Computed values

crystal, space group, system, theory, result
Al4B6O15, R3, temperature: 300, DFT (r2SCAN), "lattice thermal conductivity along the most conductive direction at room temperature (BTE, r2SCAN) 23.01 W/(m·K); isotropic average of the lattice thermal conductivity tensor at room temperature without isotopic disorder (phonon Boltzmann equation, r2SCAN meta-GGA) 14.96 W/(m·K); relative weight of four-phonon processes in the scattering of heat-conducting phonons at room temperature (r2SCAN Boltzmann transport) 5.1 %; thermal-conductivity-weighted median phonon mean free path at room temperature from r2SCAN BTE calculations 83.9 nm; lattice thermal conductivity κ_a at room temperature from r2SCAN BTE calculations 10.84 W/(m·K); phonon thermal conductivity along b at room temperature from r²SCAN Boltzmann transport calculations 10.84 W/(m·K)"
ZnHf2S4, Fd-3m, -, DFT (r2SCAN), crystallographic density D_x 6.51 g/cc; energy above the convex hull of competing phases 52 meV atom⁻¹; cohesive energy E_c 5.21 eV atom⁻¹; DOS at E_F 0.45 per eV per atom